compound; symmetry; case; method; remark; theoretical Eg [eV]; observed
ZrTaCSn; P63mc; -; DFT (r2SCAN); -; 0.00; -
Pb₂CdBr₆; R3̄m; -; r2SCAN+rVV10; -; 2.84; -
AlRh; C2/m; on the lattice of AlCu; DFT-LDA; -; 0.00; -
SnWSr₄O₈; P4/mmm; uniaxial strain ∥ [100]: +1.5%; DFT (r2SCAN); -; 0.00; -
ordered Zr₀.₅Ti₀.₅S₀.₅Se₁.₅; Pm; +1.5% axial strain along [001] at fixed cross-section; rev-vdW-DF2; -; 0.00; -
CrTi₄N₄; I4/m; +2.4% equibiaxial strain in (001); hybrid DFT (HSE06); -; 0.00; -
AlIn₅P₄As₂; P3m1; +3% equibiaxial strain in (112̄0), other strain components zero; HSEsol; -; 0.47; -
MgTaIr2; Fm-3m; -; MN12-SX; -; 0.00; -
lead zirconate (PbZrO₃); R3̄; +1.5% axial strain along [0001] at fixed cross-section; hybrid DFT (HSE06); doubtful: it relaxed to a cell whose proportions differ from the given one's by over 8%; 4.03; -
TiMn₂ZnO₆; R3; -1.5% equibiaxial strain in (0001); revPBE0; -; 3.44; -
ordered Si₀.₅Sn₀.₅; P6₃mc; -; hybrid DFT (HSE06); -; 0.78; -
SnIn2GeP4; Fmm2; -3% biaxial strain in the (001) plane; mBEEF; -; 0.00; -
Sn₂AuPdLa; P4/nmm; uniaxial strain ∥ [110]: -0.75%; DFT (PBEsol); -; 0.00; -
sodium tantalate (NaTaO₃); Pnma; under 3 GPa pressure; HISS; -; 4.68; NaTaO3 (orthorhombic perovskite, Pnma) at ambient pressure: band gap 4.0 eV
nitrous oxide (N₂O); Pnma; under 2 GPa pressure; DD-RSH-CAM; -; 10.66; -
ordered La₄YSbSe₀.₅S₁.₅; C2/m; -; hybrid DFT (HSE06); -; 0.00; -
W₃Se₃S₂Te; Cm; +2.25% [100]/[010] shear strain; rev-vdW-DF2; -; 0.72; -
GeTiO₃; Amm2; -; hybrid DFT (HSE06); -; 2.99; -
InAuGeSe₄; I4̄; with the lattice vectors of AgInGeSe₄; MS2; -; 0.81; -
ordered Cd₀.₅Zn₀.₅Se₀.₂₅Te₀.₇₅; Fmm2; ordered variant in C2; HSEsol; -; 1.49; -
Pd₈Pt₄ScZr₃; I4/mmm; -; DFT (PBEsol); -; 0.00; -
In3BP2As2; Cmm2; -; hybrid DFT (HSE06); -; 0.80; -
SrLi2SiTe4; I-42m; -; HSE12s; -; 1.26; -
bismuth diselenide (BiSe₂); P1̄; -; HSE06+D3(BJ); -; 0.96; -
Ni₂NbMg; Fm3̄m; -; DFT (r2SCAN); -; 0.00; -
SnPbIn₂Rb₂; P4mm; -; hybrid DFT (HSE06); -; 0.00; -
Co₅Ir; P6̄2m; -; r2SCAN-L; -; 0.00; -
TaCaN₂; I4₁/amd; -; DFT (PBEsol); -; 0.00; -
Ni₄Ta₃; I4/mmm; -0.8% equibiaxial strain in (110); hybrid DFT (HSE06); -; 0.00; -
La2ZnSb4; P-4m2; on the lattice of Y2ZnSb4; hybrid DFT (HSE06); -; 0.00; -
MoInOF2; P4/mmm; -; LAK; -; 0.00; -
AgBiSeTe; R3̄m; -; r2SCAN0; -; 1.75; -